compound & symmetry & case & functional & result \\
\hline
CsMoO3 & P21/m & (001) surface, 14.2 Å film & BLYP & theoretical band gap E$_g$ 0.92 eV \\
CsKO$_8$Br$_2$ & R$\bar{3}$m, no. 166 & - & mTASK & electron effective mass m* 1.51 m_e \\
Ca$_2$SnO$_4$ (calcium orthostannate) & Pbam, no. 55 & Mn substituting for Ca (Mn$_\text{Ca}$), on 1 of 8 sublattice sites & DFT-HSE06 & ΔE$_{sub}$ 2.66 eV \\
Sc$_2$BiTe & R$\bar{3}$m, no. 166 & neutral Bi vacancy (V$_\text{Bi}$), simulation box of 28 atoms & DFT-r2SCAN & density of states within about 0.4 eV of the Fermi energy 0.638 states/eV per atom \\
CaSeO$_3$ (calcium selenite) & P2$_1$/c, no. 14 & H substituting for O (H$_\text{O}$) (site 2 of 3), on 1 of 24 sublattice sites & vdW-DF-C09 & M$_{tot}$ per cell 1 μB; largest single-site spin moment (m$_{max}$) 0.401 μB \\
W$_2$GeSi$_3$ & Immm, no. 71 & (010)-oriented surface, thickness t = 11.9 Å & DFT-r2SCAN & density of states within about 0.2 eV of the Fermi energy 0.401 states/eV per atom \\
InSbTe$_2$ & R$\bar{3}$m, no. 166 & (10$\bar{1}$0)-oriented surface, thickness t = 5.1 Å & DFT-r2SCAN & surface energy σ 0.23 J m-2 \\
CoCu3Al5 & I-4m2 & (100) surface, 4.0 Å film & DFT-PBEsol & surface energy σ 1.14 J m-2 \\